Computed values

MgSeO4 [Cmcm], S on O's site, site 8f at 0 0.24 0.04, in equilibrium with the phases into which the crystal would decompose
functional: r2SCAN with HSE06 band edges
formation energy (EF = Eg/2): 6.38 eV

MgSe2O5 [Pbcn], S-for-O substitution (S_O), Wyckoff position 4c at (0, 0.43, 0.25), growth conditions giving the defect its lowest formation energy
functional: r2SCAN with HSE06 band edges
remark: further charges may be stable
formation energy (EF = Eg/2): 4.06 eV